Simulation summary

We ran LAK on r²SCAN geometries on an In atom (bonded to 4 O and 1 H; to 5 O without the defect; 1.85 Å from the defect) at interstitial H (charge -1; as H on metal; nearest metals Zn at 1.8 Å, In at 1.9 Å, Zn at 2.3 Å, Zn at 2.9 Å and In at 3.5 Å) in non-crystalline In-Zn oxide of metal composition In:Zn = 2:1 (remark: such values missed their lab check, which had only other elements; a learned potential made the glass; usually not the lowest form at this charge) and found that its quadrupole coupling C_Q of ¹¹⁵In is 263 MHz.

We ran LAK on r²SCAN geometries on an In atom (bonded to 5 O; 3.95 Å from the defect) at an O vacancy holding two H (charge +2; as one H on metal and a hydroxyl; the missing O was bonded to 3 In; nearest metals In at 2.1 Å, In at 2.1 Å, In at 2.2 Å, In at 3.0 Å and In at 3.5 Å) in amorphous mixed oxide of indium, gallium and zinc in the atomic proportions 4:1:1 (remark: such values missed their lab check, which had only other elements; a learned potential made the glass; the structure isn't a minimum in HSE06; the sign means little, as η is near 1) and found that its quadrupole coupling C_Q of ¹¹⁵In is 173 MHz.